Calculated properties

monoclinic HfO2 (P21/c, no. 14), W_Hf center, q = 0, S = 1, approximate C1 symmetry by DD-PBE0 on HSE06 geometries → net spin magnetization summed over all Hf sites 0.06 electrons, net spin magnetization summed over all O sites 0.43 electrons, net spin magnetization summed over all W sites 1.51 electrons
HF-mediated Si–O bond cleavage of Si(OH)F2-OH in water, associative attack at 1 molar etchant, with 3 more water molecules included explicitly by ωB97M-V/SMD//B3LYP-D4 (remark: this method missed its lab check) → effective activation Gibbs energy at 25 °C (maximum rise above the lowest preceding minimum, reactants included) 31.8 kJ/mol, per-bond log10 TST rate (rate in s⁻¹) for 1 M etchant at T = 25 °C 7.2, Eyring log(k2/M⁻¹ s⁻¹) per bond at 25 °C and infinite dilution 7.2
amorphous Ta2O5 with 4.7 OH per nm², reaction O-H* + Hf(MeCp)2Me2 → O-Hf(MeCp)2Me* + CH4 (Hf(MeCp)2Me2 = dimethylbis(methylcyclopentadienyl)hafnium), 1.27 nm² cell, gas at 10 Pa by transition-state theory on r²SCAN+rVV10 (remark: this method missed its lab check on sticking probabilities; one patch of a glass that a learned potential made; the saddle covers only part of the step; the slab has a lower form) → Arrhenius Ea of the reaction from the adsorbed state at 250 °C 0.29 eV, log10 of the prefactor of the reaction from the adsorbed state in s⁻¹ at 250 °C 12.1, log10 of the rate constant from the adsorbed state in s⁻¹ at 250 °C 9.3, log kb (base 10, backward reaction, s⁻¹) at 250 °C -9.9, decadic logarithm of the reaction probability per incident molecule at 250 °C 0.0
α-Ga, r2SCAN-optimized geometry with lattice parameters a < c < b by r2SCAN → average carrier speed at the Fermi level 12.8 ×10⁵ m/s
Al (Fm-3m), free-standing 3.91 nm thick (111) film, 17 atomic layers, 300 K, current along [10-1] by PBEsol on rescaled r²SCAN geometries (remark: not checked against measurements) → ballistic conductance per unit width G/W 60.6 G₀/nm, G_ballistic/A 1.19 ×10¹⁵ S/m², ballistic conductance per area normalized to the bulk value 0.818, ratio of electrical conductivity to that of the bulk for a common constant relaxation time 0.675
polar o-HfO2 (Pca2_1) with a cation sublattice that is 6.25% Mo and 3.12% vacant, the vacancies compensating the Mo, unstressed, disorder represented by a single Hf29Mo2O64 quasirandom cell by HSE06 on r²SCAN+rVV10 geometries (remark: not checked against measurements) → calculated Eg (counting any defect levels) 3.04 eV
bare Ru(0001), reaction [C5H6O2]H* + Ru(dmpd)2 → [C5H6O2]Ru(dmpd)* + Hdmpd (Ru(dmpd)2 = bis(2,4-dimethylpentadienyl)ruthenium) at a full inhibitor layer of acetylacetone (enol) (bound by Hacac → C5H7O2* + ½ H2; 2.5 per nm²), less one molecule per cell,, 1.57 nm² cell, gas at 10 Pa by transition-state theory on optB88-vdW//r²SCAN+rVV10 (remark: not checked against measurements; from a constrained structure, not a true saddle; with estimated vibrations) → log10 of the rate constant from the adsorbed state in s⁻¹ at 250 °C -0.2
wurtzite Al0.75Sc0.25N containing 2.08 at.% indium relative to total cations, unstressed, disorder represented by a single Al35Sc12InN48 quasirandom cell by LDA (remark: the same calculation in r2SCAN+rVV10 missed its lab check) → in-plane optical dielectric constant (perpendicular to c) 5.19, out-of-plane optical dielectric constant (parallel to c) 5.46
amorphous In-Ga-Zn-O (In:Ga:Zn = 2:1:1), O atom (bonded to 2 In and 1 Ga; 2.77 Å from the defect) at interstitial H (charge -1; as H on metal; nearest metals Zn at 1.7 Å, Zn at 1.7 Å, In at 2.5 Å, Ga at 3.0 Å and Zn at 3.2 Å) by LAK on r²SCAN geometries (remark: such values missed their lab check; a learned potential made the glass; usually not the lowest form at this charge) → ¹⁷O quadrupole coupling C_Q (eQV_zz/h) 4.83 MHz
scission of surface-bound Co(CH2CHCH2)(CO)3 into surface-bound Co(CO)3 and CH2CHCH2 on the Al/Co termination of CoAl(110) by rev-vdW-DF2 (remark: the program warned about an electronic state) → stretched Co-C bond length in the TS geometry (bond breaking) 2.45 Å, imaginary frequency of the transition state (magnitude, rigid slab) 54 cm-1, Bader charge on the adsorbate in the transition state (net) -1.12 e, ZPE correction to the forward barrier -0.08 eV
amorphous Si3N4 with 4.3 NH2 and 4.3 NH per nm², inhibitor layer of chlorotrimethylsilane (bound by SiMe3Cl + H* → SiC3H9* + HCl), 1.16 nm² cell by r²SCAN+rVV10 (remark: this method missed its lab check on layers' densities and losses; one patch of a glass that a learned potential made; the full layer is unfavourable at 200 °C and 100 Pa; the slab has a lower form; this layer may not form) → reaction energy per added molecule from 1.7 to 2.6 per nm² 0.61 eV, reaction energy per added molecule from 2.6 to 3.4 per nm² 1.03 eV
an extra In atom in amorphous Si4O5N2, mean over cells' lowest sites by r2SCAN (remark: not checked against measurements; a learned potential made the glass) → E(+2/+1) - E_VBM 0.05 eV